{"formula": "ScGe2", "sg": "Cmcm", "xc": "r2SCAN+rVV10", "density [g/cm³]": 5.79, "energy above competing phases [meV/atom]": 5, "cohesive energy [eV/atom]": 4.72, "states at Fermi level [per eV per atom]": 0.35}
{"formula": "Mn3Al2Ge", "sg": "C2/m", "xc": "r2SCAN", "density [g/cm³]": 5.82, "energy above competing phases [meV/atom]": 21, "cohesive energy [eV/atom]": 3.70, "states at Fermi level [per eV per atom]": 0.41}
{"formula": "AuHf7O16", "sg": "P1", "xc": "r2SCAN", "density [g/cm³]": 10.54, "energy above competing phases [meV/atom]": 88, "cohesive energy [eV/atom]": 7.15}
{"formula": "Ce5Zr3O16", "sg": "C222", "xc": "r2SCAN+rVV10", "density [g/cm³]": 6.73, "energy above competing phases [meV/atom]": 41, "cohesive energy [eV/atom]": 7.29}
{"formula": "Mn6Ni16Si7 G-phase", "xc": "r2SCAN", "density [g/cm³]": 7.22, "energy above competing phases [meV/atom]": -41, "cohesive energy [eV/atom]": 4.88, "states at Fermi level [per eV per atom]": 0.56}
{"formula": "Sc3Mg3Pd2", "sg": "P-62m", "xc": "r2SCAN", "density [g/cm³]": 4.24, "energy above competing phases [meV/atom]": 6, "cohesive energy [eV/atom]": 3.66, "states at Fermi level [per eV per atom]": 0.63}
{"formula": "V3CSe", "sg": "Cmcm", "xc": "r2SCAN", "density [g/cm³]": 6.43, "energy above competing phases [meV/atom]": 239, "cohesive energy [eV/atom]": 5.36, "states at Fermi level [per eV per atom]": 0.65}
{"formula": "BaNd2NiO5", "sg": "Immm", "xc": "r2SCAN+U", "density [g/cm³]": 7.00, "energy above competing phases [meV/atom]": -9}
{"formula": "FeHfI6", "sg": "P-31c", "xc": "r2SCAN+rVV10", "density [g/cm³]": 5.67, "energy above competing phases [meV/atom]": 7, "cohesive energy [eV/atom]": 3.30}
{"formula": "Ba17Cr12RhS36", "sg": "P1", "xc": "HSE06", "density [g/cm³]": 4.49, "energy above competing phases [meV/atom]": 70}
{"formula": "Ca3Bi2Te6", "sg": "R-3m", "xc": "vdW-DF-cx", "density [g/cm³]": 6.01, "energy above competing phases [meV/atom]": 16}
{"formula": "Nb3VO8", "sg": "Cm", "xc": "r2SCAN+U", "density [g/cm³]": 4.76, "energy above competing phases [meV/atom]": 54, "states at Fermi level [per eV per atom]": 0.17}
{"formula": "Lu2RhTl", "sg": "P4/mmm", "xc": "r2SCAN+rVV10", "density [g/cm³]": 12.60, "energy above competing phases [meV/atom]": 5, "cohesive energy [eV/atom]": 5.04, "states at Fermi level [per eV per atom]": 0.51}
{"formula": "Ta2Ni3S8", "sg": "Pbam", "xc": "r2SCAN+rVV10", "density [g/cm³]": 5.59, "energy above competing phases [meV/atom]": -30, "cohesive energy [eV/atom]": 5.18}
{"formula": "Y2InN", "sg": "P63/mmc", "xc": "r2SCAN", "density [g/cm³]": 6.00, "energy above competing phases [meV/atom]": 100, "cohesive energy [eV/atom]": 5.06, "states at Fermi level [per eV per atom]": 0.53}
{"formula": "CePt2In6Sn", "sg": "I4/mmm", "xc": "r2SCAN+rVV10", "density [g/cm³]": 9.61, "energy above competing phases [meV/atom]": -7, "cohesive energy [eV/atom]": 4.19, "states at Fermi level [per eV per atom]": 0.40}
{"formula": "K8Li8Pb7SnF48", "sg": "P312", "xc": "PBE0", "density [g/cm³]": 3.94, "energy above competing phases [meV/atom]": 0}
{"formula": "BaRhAl4", "sg": "Pmma", "xc": "r2SCAN", "density [g/cm³]": 4.46, "energy above competing phases [meV/atom]": 14, "cohesive energy [eV/atom]": 4.23, "states at Fermi level [per eV per atom]": 0.32}
{"formula": "BaSr2SeO6", "sg": "P21/c", "case": "no spin", "xc": "r2SCAN+rVV10", "density [g/cm³]": 5.51, "cohesive energy [eV/atom]": 4.87}
{"formula": "DyMnAl", "sg": "Imma", "xc": "r2SCAN", "density [g/cm³]": 6.82, "energy above competing phases [meV/atom]": -16, "states at Fermi level [per eV per atom]": 0.79}
{"formula": "CdZn2S3", "sg": "Cc", "xc": "r2SCAN+rVV10", "density [g/cm³]": 4.46, "energy above competing phases [meV/atom]": 9, "cohesive energy [eV/atom]": 3.22}
{"formula": "AuSb2", "sg": "Pa-3", "measured": "density = 9.91 g/cm³ (aurostibite, from X-ray cell)", "xc": "r2SCAN", "density [g/cm³]": 9.58, "energy above competing phases [meV/atom]": -48, "cohesive energy [eV/atom]": 2.90, "states at Fermi level [per eV per atom]": 0.42}
{"formula": "KCuSn3", "sg": "I4mm", "case": "NSP calculation", "xc": "r2SCAN+rVV10", "density [g/cm³]": 5.91, "cohesive energy [eV/atom]": 3.25, "states at Fermi level [per eV per atom]": 0.319}
{"formula": "Rb3SmP2S8", "sg": "P21", "xc": "r2SCAN+rVV10", "density [g/cm³]": 3.25, "energy above competing phases [meV/atom]": -47}
{"formula": "Y2Se3", "sg": "Fddd", "measured": "density = 5.13 g/cm³", "xc": "r2SCAN", "density [g/cm³]": 4.73, "energy above competing phases [meV/atom]": -94, "cohesive energy [eV/atom]": 5.36}
{"formula": "Zr2CuAl5", "sg": "Pbam", "xc": "r2SCAN", "density [g/cm³]": 4.77, "energy above competing phases [meV/atom]": 1, "cohesive energy [eV/atom]": 4.68, "states at Fermi level [per eV per atom]": 0.26}
{"formula": "Ti5Si2Sb", "sg": "I4/mcm", "xc": "r2SCAN", "density [g/cm³]": 5.26, "energy above competing phases [meV/atom]": 6, "cohesive energy [eV/atom]": 5.16, "states at Fermi level [per eV per atom]": 0.84}
{"formula": "Y2Te3", "sg": "Fddd", "case": "NSP calculation", "xc": "r2SCAN+rVV10", "density [g/cm³]": 5.38, "cohesive energy [eV/atom]": 4.92}
{"formula": "Sr3GeS4", "sg": "R3m", "xc": "r2SCAN+rVV10", "density [g/cm³]": 3.64, "energy above competing phases [meV/atom]": 32, "cohesive energy [eV/atom]": 4.71}
{"formula": "MgNi2Sb", "sg": "P63/mmc", "xc": "r2SCAN", "density [g/cm³]": 7.13, "energy above competing phases [meV/atom]": 79, "cohesive energy [eV/atom]": 3.64, "states at Fermi level [per eV per atom]": 0.38}
{"formula": "LaAg(CO3)2", "sg": "C2/c", "xc": "r2SCAN+rVV10", "density [g/cm³]": 4.60, "energy above competing phases [meV/atom]": 31, "cohesive energy [eV/atom]": 5.95}
{"formula": "AgZn2GaS4", "sg": "I-42m", "xc": "r2SCAN", "density [g/cm³]": 4.42, "energy above competing phases [meV/atom]": 10, "cohesive energy [eV/atom]": 3.36}